Ga on As's site next to Si on As's site in zinc-blende GaAs (F-43m) (charge +1, spin 1, about Cs symmetry, nucleus: As with 4 Ga at 2.42 to 2.47 Å, 4.03 Å from the atom with the most spin, mean of 2 alike) was studied in DD-PBE0 on HSE06 geometries (remark: the ground state is unsure; the sign means little, as η is near 1), where its CQ(⁷⁵As) equals -26.2 MHz.